Computed values

NbSnS3Se in Pm | HSE06 | calculated band-gap energy 0.00 eV
potassium manganese hydride K2MnH6 in Fm-3m, (110) facet, 11.4 Å film | MS0 | calculated band-gap energy 3.40 eV